First-principles data

We ran r2SCAN+rVV10 on a single Cl atom on free-standing monolayer 1H-MoS$_{2}$ with O substituting one S in the top layer (at the top of the permeation barrier) (remark: bonds of the sheet break open; new bonds form within the sheet) and found that its harmonic wavenumber of the guest with the sheet held still (highest mode) is 445 cm-1, its harmonic wavenumber of the guest with the sheet held still (2nd highest mode) is 252 cm-1 and its harmonic wavenumber of the guest with the sheet held still (3rd highest mode) is 169 cm-1.
We ran r2SCAN+rVV10 on single H atom on free-standing 1L h-BN with a 21.8° 5–7 tilt grain boundary and B–B bonds (landing site on approach from the upper side, the relaxed defect's two faces being inequivalent) and found that its harmonic wavenumber of the guest with the sheet held still (highest mode) is 1676 cm-1, its harmonic wavenumber of the guest with the sheet held still (2nd highest mode) is 1291 cm-1 and its harmonic wavenumber of the guest with the sheet held still (3rd highest mode) is 993 cm-1.
We ran r2SCAN+rVV10 on one Si atom on free-standing pristine graphene (at the transition state for passing through) (remark: bonds of the sheet break open) and found that its harmonic wavenumber of the guest with the sheet held still (highest mode) is 485 cm-1, its harmonic wavenumber of the guest with the sheet held still (2nd highest mode) is 403 cm-1 and its harmonic wavenumber of the guest with the sheet held still (3rd highest mode) is 178 cm-1.